We ran DFT-PBEsol on PbSn3Te2Se2 in Cmmm (remark: doubtful: the cell and its end members may not have kept one structure) and found that its energy of mixing from PbSn3Te4 and PbSn3Se4 in the Cmmm structure is 40.12 meV/atom.